{"compound": "OH-terminated amorphous SiO₂ (4.1 OH nm⁻²)", "system": "HfCl4 adsorbed on a full inhibitor layer of butyl(dimethylamino)dimethylsilane (bound by SiMe2(nBu)(NMe2) + H* → SiC6H15* + C2H7N; 2.1 per nm²), supercell area of 1.45 nm²", "method": "HSE06-D3(BJ)//r2SCAN+rVV10", "remark": "not checked against measurements; one patch of a glass that a learned potential made; the slab has a lower form", "molecular adsorption energy (negative if bound) [eV]": -0.94}